Simulation summary

| Formula | Space group | Case | Method | Remark | Full width at half maximum of the emission band at 0 K for electron capture at charge -1 [eV] |
|---|---|---|---|---|---|
| monoclinic HfO2 | P21/c | Pd on Hf's site, net spin 1 μB at charge -1 and 0 μB at charge -2, in a metastable form at charge -2 | DD-r2SCAN | a lower electronic state was found; such values missed their lab check | 0.54 |